tungsten carbide (P-6m2) (WC structure, (11-20) biaxial tension, equal in-plane strains, zero out-of-plane normal stress) was studied in RPBE (remark: past the first instability in r2SCAN), where its average in-plane true stress at 12% biaxial strain equals 60.9 GPa, its average in-plane true stress at 14% biaxial strain equals 62.3 GPa, its average in-plane true stress at 14.5% biaxial strain equals 62.2 GPa, its average in-plane true stress at 15% biaxial strain equals 61.8 GPa and its average in-plane true stress at 16% biaxial strain equals 59.8 GPa.